Calculated properties

With DFT-LDA, we obtain for the (10-10) surface of Ni6Ge2Si (P-62m) (22.2 Å film) a calculated band gap Eg of 0.00 eV. With GGA-PBEsol, we obtain for the (10-10) surface of SrZn2 (P6_3/mmc) (thickness t = 15.0 Å) a calculated band gap Eg of 0.00 eV. With HISS, we obtain for the (110) surface of FePt4Pd (P4/mmm) (thickness t = 7.7 Å) a calculated band gap Eg of 0.00 eV. With HSE, we obtain for the (110) surface of Sc5CuZn4 (P4/mmm) (thickness t = 9.3 Å) a calculated band gap Eg of 0.00 eV. With HSEsol, we obtain for SrZnCl4 (I4_1/a) a calculated band gap Eg of 5.92 eV. Calculations on the (100) surface of CsCl2 (I4/mmm) (thickness t = 9.4 Å) with HSE12s yield a calculated band gap Eg of 3.62 eV. Calculations on the (100) surface of La2Ni3Si2 (C2/m) (thickness t = 9.5 Å) with HISS+SOC yield a calculated band gap Eg of 0.00 eV. Calculations on KGeF2Cl (P2_1/m) with HSE yield a calculated band gap Eg of 4.73 eV. With HISS, we obtain for the (100) surface of LaRhGa3 (I4mm) (thickness t = 6.4 Å) a calculated band gap Eg of 0.00 eV. With HSE, we obtain for Lu6Al2N (Fm-3m) a calculated band gap Eg of 0.00 eV. With HSE, we obtain for ordered WTe0.75Se2.25 (P1) a calculated band gap Eg of 0.00 eV. With MS2, we obtain for the (010) surface of ordered AlAs0.6Sb0.4 (Cm) (thickness t = 6.2 Å) a calculated band gap Eg of 0.45 eV.